crystal; symmetry; case; method; remark; heat of formation [eV/atom]
ordered MgMnS1.5Te0.5; No. 160; -; hybrid DFT (HSE06); -; -1.17
Ca2MgAg4Ga3; No. 115; -; hybrid DFT (HSE06); -; -0.26
HfZrMoTe6; P3m1; -; hybrid DFT (HSE06); doubtful: it includes the strain energy of another functional's geometry; -0.66
CaZnCdSeO6; No. 146; -; DFT (PBEsol); -; -1.43
Na2CdGeO4; No. 82; -; DFT-LDA; doubtful: it includes the strain energy of another functional's geometry; -1.81
LiOsAs2O6; No. 146; -; DFT (PBEsol); -; -1.18
Co2VGeSi2; No. 123; -; MS0; doubtful: it includes the strain energy of another functional's geometry; -0.20
Zr6CBi; R-3; -; r²SCAN+SOC; -; -0.39
TiVSi; No. 129; -; DFT (PBEsol); -; -0.72
CrRh2Sn; No. 139; -; MS0; doubtful: it includes the strain energy of another functional's geometry; -0.47
NaAuTe2; No. 12; -; MACE-MPA-0 (machine-learned potential); doubtful: it relaxed to a cell whose proportions differ from the given one's by over 8%; -0.45
Sc2Al3SiGe; No. 2; P-1 order with 0% unlike pairs; SevenNet-l3i5 (machine-learned potential); -; -0.52